First-principles data

Task: estimate the r²SCAN result for WMoTe4 (space group Cmm2).
Answer: n (E ∥ a) 4.231, refractive index for light polarized along the b axis 2.732 and refractive index for light polarized along the c axis 4.197

Q: What does r²SCAN give for 57R-SiC (space group R3m)?
A: The n (E ⊥ c) is 2.558 and the refractive index for light polarized along the c axis is 2.595.
In the lab, SiC (6H, P63mc) shows a refractive index of 2.68 (at 620 nm, along c, 293 K). In the lab, SiC (phase not stated) shows a refractive index of 2.68 (at 496 nm, in the basal plane).